Simulation summary

When Sr2CrOsO6 [P21/m] is calculated with r2SCAN+U, the E_form is -2.45 eV per atom.

We ran r2SCAN+D4 on AgYOS [P4/nmm] and found that its E_form is -2.21 eV per atom.